La3Ni2N3P2 in I4/mmm, no. 139, neutral N vacancy defect (next to 6 La), 50 atoms/cell by GGA-PBEsol => electronic density of states near the Fermi level (within about 0.4 eV) 0.296 states/eV per atom, spin polarization near the Fermi level 0.18 %, net μ_spin per cell 1.012 μB, largest atomic spin magnetic moment 0.037 μB